Simulation summary

formula, symmetry, system, theory, result
4H-SiC, P63mc, "B on Si's site next to S on C's site, 4H polytype, charge +1, on the Si site with 4 C at 1.88 to 1.89 Å and the C site with 4 Si at 1.88 to 1.90 Å, atom: S with 1 B at 2.07 Å and 3 Si at 2.18 to 2.19 Å, part of the defect", DFT (r2SCAN), Bader charge of S (ground state) -1.48 e
2H-WS2, P63/mmc, "Mo on W's site next to interstitial H, 2H polytype, at the measured lattice, charge -1", DFT (r2SCAN), Bader charge of S (one atom 0.6 Å from the defect's centre) -0.48 e; Bader charge of W (mean over 2 atoms 2.3 Å from the defect's centre) 1.32 e; Bader charge of S (one atom 2.8 Å from the defect's centre) -0.70 e; Bader charge of S (mean over 2 atoms 2.9 Å from the defect's centre) -0.69 e; Bader charge of S (mean over 2 atoms 3.4 Å from the defect's centre) -0.69 e; Bader charge of S (mean over 2 atoms 3.9 Å from the defect's centre) -0.69 e
molybdenum mononitride (MoN), Pnma, "Sᵢ defect, most stable site, S takes a site of N and pushes that atom out, S next to 6 Mo and 7 N, host N displaced off the lattice sites", DFT (r2SCAN), Bader charge of S -1.05 e; Bader volume of S 13.9 Å³